Simulation summary

* AlxGa1−xN (x = 0.0625)/In0.25Al0.625Ga0.125N heterojunction on GaN(0001): HSE06+SOC (remark: the electron barrier from the first layer into the second missed its lab check) conduction band discontinuity ΔE_c (positive if higher in In0.25Al0.625Ga0.125N) -0.138 eV